Computed values

According to SevenNet-l3i5 (machine-learned potential), carbon at the sulfur position (site 2 of 2) in ordered Hf0.5Zr1.5S3 [C2/m, No. 12] (1/18 substitution) has a ΔE_sub of 2.2 eV. According to GGA-PBEsol, lutetium at the lanthanum position in La3ZnAlS7 [P6_3, No. 173] (1/12 substitution) has a ΔE_sub of 0.9 eV. According to HSE, bismuth at the indium position in Sc3In2Te6 [C2/m, No. 12] (1/6 substitution) (remark: doubtful: it includes the strain energy of another functional's geometry) has a ΔE_sub of 0.5 eV. At the HSE06+D3(BJ) level, bromine at the selenium position in Sb4S2SeTe3 [P1, No. 1] (1/4 substitution) (remark: doubtful) shows a ΔE_sub of 0.1 eV. At the r²SCAN+rVV10 level, silver at the magnesium position in SrMg2PtGe [I4mm, No. 107] (1/10 substitution) shows a ΔE_sub of 0.8 eV. At the HSE level, chlorine at the oxygen position (site 1 of 2) in paramontroseite vanadium dioxide [Pnma, No. 62] (1/16 substitution) (remark: doubtful: it includes the strain energy of another functional's geometry) shows a ΔE_sub of 2.3 eV. According to r²SCAN, tellurium at the antimony position (site 1 of 3) in ordered Ga0.8Al0.2Sb [I-4m2, No. 119] (1/15 substitution) has a ΔE_sub of 0.6 eV. At the rVV10 level, iodine at the selenium position (site 1 of 2) in ordered HfS1.2Se0.8 [C2/m, No. 12] (1/12 substitution) shows a ΔE_sub of 0.2 eV. According to vdW-DF3-opt1, gallium at the antimony position in SrAgCu2Sb2 [P-3m1, No. 164] (1/8 substitution) (remark: doubtful: it includes the strain energy of another functional's geometry) has a ΔE_sub of 0.4 eV. According to rMS-RPBEl, antimony at the selenium position (site 1 of 9) in ordered HfSe1.8Te0.2 [P3m1, No. 156] (1/27 substitution) (remark: doubtful: it includes the strain energy of another functional's geometry) has a ΔE_sub of 2.7 eV. At the HSE level, gallium at the aluminum position (6-fold site) in Ba7Al13 [P-3m1, No. 164] (1/26 substitution) shows a ΔE_sub of -0.3 eV. At the r²SCAN+rVV10 level, Cu substituting for Pt (site 2 of 4) in Zr2Pt9Sn [P4/mmm] (1 in 18) (remark: doubtful: it includes the strain energy of another functional's geometry) shows a ΔE_sub of 1.2 eV. According to GGA-PBEsol, Li substituting for Mg (site 3 of 3) in Mg2Pt3Al [Cmmm] (1 in 12) has a ΔE_sub of 0.3 eV. According to r²SCAN, mercury at the gallium position in Mg5GaSn [P4/mmm, No. 123] (1/8 substitution) has a ΔE_sub of -0.2 eV. At the DFT-LDA level, tin at the platinum position (next to 6 Te) in Pt2Te3 [R-3m, No. 166] (1/16 substitution) (remark: doubtful: it includes the strain energy of another functional's geometry) shows a ΔE_sub of 1.4 eV. According to HSE, As substituting for Sb (5-fold site) in La2Pd4AgSb3 [C222] (1 in 9) has a ΔE_sub of 0.0 eV.